Calculated properties

RPBE predicts that the (112) surface of Ca3Pd4As4 in Pmmm (remark: on (112)) has a DFT-RPBE O2 dissociation barrier starting from the gas-phase molecule of 0.00 eV.
RPBE predicts that the (110) surface of YPd2In in Fm-3m (remark: on (110), with the saddle 2.66 eV below the gas) has a DFT-RPBE O2 dissociation barrier starting from the gas-phase molecule of 0.00 eV.
RPBE gives a NiTe(0001) slab in R-3m (remark: on (0001), nearest to Te) a DFT-RPBE O2 dissociation barrier starting from the gas-phase molecule of 1.44 eV, an O2 dissociation TS energy (RPBE) of 1.44 eV and an E_ads(dissociated O2, adjacent fragments, RPBE) of 0.39 eV.